When Ga3AsSb2 [P3m1] is calculated with PBEsol, the atomic volume is 26.6 Å³/atom.
We ran r2SCAN+D3(BJ) on Bi3ScSe3Te3 [R3m] and found that its atomic volume is 30.7 Å³/atom.
We ran PBEsol on ZnCdC2N4 [P2/m] and found that its atomic volume is 11.8 Å³/atom.
When Sr2TeBrCl [P3m1] is calculated with rVV10, the atomic volume is 34.0 Å³/atom.
When ordered GaP0.25Sb0.75 [Cmmm] is calculated with PBEsol, the atomic volume is 21.5 Å³/atom.
When Zr3Mo [Immm] is calculated with PBEsol, the atomic volume is 20.2 Å³/atom.
When Mg2CdZnTe4 [Pmm2] is calculated with PET-MAD-S 1.6 (machine-learned potential), the atomic volume is 32.6 Å³/atom.
When K4SiGeAs4 [I222] is calculated with r2SCAN, the atomic volume is 30.3 Å³/atom.